First-principles data

| formula | symmetry | case | functional | remark | E_surf [J/m²] |
|---|---|---|---|---|---|
| Ga2N3Sc | Cmc2_1 | (1 1 0)-oriented surface, 9.7 Å slab | N12 | doubtful: it includes the strain energy of another functional's geometry | 1.40 |
| defect wurtzite HC2N3 | - | (1 1 0)-oriented surface, 11.6 Å slab | HSE06 | - | 0.36 |